Computed values

hydroxylated monoclinic HfO2(-111), with 2.3 terminal OH and 2.3 bridging OH per nm², surface Hf atom (bonded to 6 O, and to O of the adsorbate; 1.7 Å below the adsorbate-free surface's top heavy atom) beside the adsorbed product of the step O-HfCl3* + H2O → O-HfCl2(OH)* + HCl (earlier: HfCl4 binds at O-H and loses Cl as HCl), coverage 0.76 per nm² by r2SCAN on r2SCAN+rVV10 geometries (remark: the product may have lower forms) → Bader atomic charge q(Hf) in the electronic ground state 2.64 e, QTAIM charge of Hf in the presence of the core hole, including the hole's charge 2.78 e